DFT results

chalcopyrite cadmium silicon arsenide, Be_Cd defect, 1 in 8 by DFT (PBEsol) => energy of substitution 0.2 eV
Nb-Pd compound Nb2Pd [P4/nmm], Hf_Nb defect (next to 13 Nb and 1 Pd), 1 in 16 by hybrid DFT (HSE06) => energy of substitution 0.5 eV